Computed values

Q: What does r²SCAN give for rhombohedral Hf$_2$Ta$_3$Pt (R$\bar{3}$m, No. 166) (remark: without LO-TO splitting)?
A: The highest Γ-point phonon frequency is 245 cm^-1.

Task: estimate the MACE-MPA-0 (machine-learned potential) result for A15 V$_3$Pt (remark: without LO-TO splitting).
Answer: highest Γ-point phonon frequency 231 cm^-1

Q: What does HSE06 give for monoclinic HgAl$_2$Se$_2$Te$_2$ (C2, No. 5) (remark: without LO-TO splitting)?
A: The highest Γ-point phonon frequency is 364 cm^-1.

Task: estimate the r²SCAN result for orthorhombic RbNbSe$_3$ (Cmc2$_1$, No. 36) (+2% (001) biaxial strain, out-of-plane dimension fixed) (remark: without LO-TO splitting).
Answer: highest Γ-point phonon frequency 324 cm^-1

Task: estimate the r²SCAN result for B2 TiCo (+6.75% [001]/[110] shear strain) (remark: without LO-TO splitting).
Answer: highest Γ-point phonon frequency 265 cm^-1

Q: What does PBEsol give for CdSiP2 (I-42d) (+3.6% uniaxial strain along [110], other dimensions held) (remark: without LO-TO splitting)?
A: The highest Γ-point phonon frequency is 457 cm^-1.

Task: estimate the PBEsol result for Cu5In (C2/m) (-1.5% biaxial strain in the (001) plane) (remark: without LO-TO splitting).
Answer: highest Γ-point phonon frequency 239 cm^-1

Task: estimate the LDA result for CdInPSe (R3m) (remark: without LO-TO splitting).
Answer: highest Γ-point phonon frequency 312 cm^-1

Q: What does PBEsol give for monoclinic In$_2$Ga$_2$S$_5$Se (C2, No. 5) (remark: without LO-TO splitting)?
A: The highest Γ-point phonon frequency is 342 cm^-1.

Q: What does CHGNet 0.3.0 (machine-learned potential) give for tetragonal AlCuN (P4/nmm, No. 129) (P = 12 GPa) (remark: without LO-TO splitting)?
A: The highest Γ-point phonon frequency is 634 cm^-1.

Task: estimate the PBEsol result for tetragonal BaS$_3$ (P$\bar{4}$2$_1$m, No. 113) (remark: without LO-TO splitting).
Answer: highest Γ-point phonon frequency 458 cm^-1

Task: estimate the PET-OMat-S (machine-learned potential) result for cubic RbKO (F$\bar{4}$3m, No. 216) (remark: without LO-TO splitting).
Answer: highest Γ-point phonon frequency 183 cm^-1